- C8H14ClGaN6S2 (space group P-1): r²SCAN+rVV10 distance to the next valence band 0.00 eV